DFT results

RPBE at r2SCAN's lattice gives Sn_{In}-O_{i} in cubic In2O3 (charge +1, C1 symmetry) a d(O–O) at the defect of 1.493 Å. DFT (r2SCAN) predicts that interstitial O in HfO2 (Pca21) (charge 0, at a 3-fold site of O, C1 symmetry) has a d(O–O) at the defect of 1.454 Å and a total spin magnetic moment of 0 Bohr magnetons.